According to OFR2, Cr3Al [Fm-3m] (remark: doubtful) has a density of states N(E) averaged over approximately EF ± 0.2 eV of 0.257 states/eV per atom, an average band velocity magnitude at EF of 2.466 10⁵ m/s, a spin polarisation of the electronic states near the Fermi level of -67.83 % and a largest atomic spin magnetic moment of 2.357 μB.
At the r2SCAN level, CoZnSi [P21/m] shows a density of states N(E) averaged over approximately EF ± 0.2 eV of 0.413 states/eV per atom, a Voigt–Reuss–Hill shear modulus of 71.85 GPa, a VRH Young's modulus of 182.1 GPa, a Poisson's ratio from the Hill-averaged bulk and shear moduli of 0.267, a polycrystalline P-wave velocity of 6.007 km/s and an isotropic aggregate VS of 3.386 km/s.
At the r2SCAN+rVV10 level, Mn2Ge [P63/mmc] shows a density of states N(E) averaged over approximately EF ± 0.2 eV of 0.471 states/eV per atom, a spin polarisation of the electronic states near the Fermi level of -15.66 % and a largest atomic spin magnetic moment of 3.427 μB.
At the MS-B86bl level, Y3CuAl3Sn2 [P-62m] shows a density of states N(E) averaged over approximately EF ± 0.2 eV of 0.460 states/eV per atom.
According to WC, LaNiAl4Ge2 [R-3m] (+2% (0001) biaxial strain) has a density of states N(E) averaged over approximately EF ± 0.2 eV of 0.254 states/eV per atom.
At the HSE06 level, Zr4AlC2As [P-6m2] (keeping the Zr4SnC2As lattice) shows a density of states N(E) averaged over approximately EF ± 0.2 eV of 0.379 states/eV per atom.
At the WC level, V4CrFe [P4/mmm] shows a density of states N(E) averaged over approximately EF ± 0.2 eV of 0.690 states/eV per atom.
At the WC level, Hf2SiO [P63/mmc] shows a density of states N(E) averaged over approximately EF ± 0.2 eV of 0.287 states/eV per atom.
According to HSE06, BaMgF2 [R-3m] has a density of states N(E) averaged over approximately EF ± 0.2 eV of 0.094 states/eV per atom.
At the vdW-DF2 level, AlIr2Sn2 [P-3m1] (remark: doubtful: it relaxed to a cell whose proportions differ from the given one's by over 8%) shows a density of states N(E) averaged over approximately EF ± 0.2 eV of 0.353 states/eV per atom.
According to AM05, PtCu4 [I4/m] has a density of states N(E) averaged over approximately EF ± 0.2 eV of 0.330 states/eV per atom.
At the r2SCAN level, Cu5Si [P-62m] (-3% uniaxial strain along [11-20], other dimensions held) shows a density of states N(E) averaged over approximately EF ± 0.2 eV of 0.281 states/eV per atom, an E_strained − E_unstrained of 8.076 meV per atom and a uniaxial stress σ (positive in tension) of -7.570 GPa.